[r²SCAN+D3(BJ)-ATM] ordered YSc0.5In0.5N2(010) slab (space group C2/m), 8.4-Å-thick slab: EA = 2.86 eV
[DFT-PBE] BaCd2CTe(11-20) slab (space group P3m1), 4.4-Å-thick slab: EA = 2.72 eV
[DFT-PBEsol] KNaTe(001) slab (space group Pnma), 4.7-Å-thick slab: EA = 1.29 eV
[PBE+D3(BJ)] WSeTe (space group R3m), ultrathin sheet, 2L (remark: doubtful): EA = 3.14 eV
[WC] In2NP(110) slab (space group Pmc21), 16.6-Å-thick slab: EA = 4.63 eV
[DFT (LDA)] YAlO3, (11-20) film, about 11 Å thick (on the ordered crystal's own axes), with S for the outermost O: EA = 4.35 eV
[DFT-r2SCAN] ordered Ba0.5Sr0.5O(110) slab (space group P4/mmm), 10.7-Å-thick slab: EA = 0.75 eV
[DFT-PBEsol] diamond cubic silicon(111) slab (space group Fd-3m), 6.3 Å thick hydrogen-passivated film: EA = 3.57 eV
[DFT-PBEsol] SnPtSe4 (space group C2/m), sheet, 2 layers: EA = 4.85 eV
[PBE+D3(BJ)] PbSb2O6-type calcium metaantimonate(11-20) slab, 10.6-Å-thick slab: EA = 5.02 eV
[HSE06@PBE] ordered GeSe0.5Te0.5 (space group P21/m), ultrathin sheet, 1 layer thick: EA = 3.46 eV
[PW91] sanmartinite (zinc tungstate), (001) surface plane, 10.0-Å-thick slab: EA = 4.38 eV
[HSEsol] GeAsSe (space group Pnna), ultrathin sheet, 2L: EA = 3.75 eV
[HSE06@PBE] Be2CdZnTe3Se (space group Cm), (010) surface, 6.2 Å film: EA = 3.63 eV
[PBE0@PBE] ordered Hf0.25Zr0.75Se2 (space group P-3m1), ultrathin sheet, 2L: EA = 4.51 eV
[DFT-r2SCAN] cotunnite-type barium hydride(001) slab, 7.8-Å-thick slab: EA = 0.77 eV
[DFT-PBE] CdZn2S2Se(100) slab (space group Imm2), 4.0-Å-thick slab: EA = 3.54 eV
[DFT-PBE] lanthanum yttrium oxide (LaYO3) (space group P3m1), (11-20) surface plane, 7.6-Å-thick slab: EA = 1.35 eV
[DFT-PBEsol] beta-silicon carbide(110) slab, 7.7 Å thick hydrogen-passivated film: EA = 3.15 eV
[DFT-PBEsol] KO3Br(11-20) slab (space group R3m), 8.9-Å-thick slab: EA = 2.44 eV
[DFT-HSE06] SrCaSi(001) slab (space group Pnma), 9.1-Å-thick slab: EA = 2.05 eV
[DFT-HSE06] platinum disulfide (PtS2) (space group P-3m1), ultrathin sheet, 4L: EA = 4.84 eV
[DFT-PBE] Zn3O2S(100) slab (space group Imm2), 7.0-Å-thick slab: EA = 4.28 eV
[DFT-HSE06] ordered MoS1.5Se0.5, P atom occupying a S lattice site (site 2 of 3) in a sheet, P doping level: 8.33% (remark: doubtful): EA = 5.33 eV
[DFT-PBEsol] In3PAs2(100) slab (space group I-4m2), 6.4-Å-thick slab: EA = 4.60 eV
[PBE+D3(BJ)] MoSeTe (space group P63mc), ultrathin sheet, 1 layer thick (remark: doubtful): EA = 3.38 eV
[PBE0@PBE] ordered PbS0.8Te0.2(110) slab (space group C2/m), 8.2-Å-thick slab: EA = 3.01 eV
[MS2] molybdenum disulphide (MoS2), ultrathin sheet: EA = 4.45 eV
[DFT-PBEsol] Rh2O3 (space group R-3c), (0001) surface, 18.7 Å film: EA = 4.59 eV
[rev-vdW-DF2] ordered MoTe1.5S0.5 (space group Cm), ultrathin sheet, 1 layer thick (remark: doubtful): EA = 3.82 eV
[DFT-PBEsol] ScGaN2 (space group R-3m), (10-10) surface, 3.6 Å film: EA = 3.48 eV
[DFT-PBEsol] NaSnN (space group P63mc), (11-20) surface, 5.0 Å film: EA = 3.29 eV